Computed values

r2SCAN+rVV10 gives GeAs2Te4(0001) surface [R-3m] a surface energy of 0.17 J/m².
r²SCAN predicts that La16RhSi11(121) surface [P-4] has a surface energy of 0.97 J/m².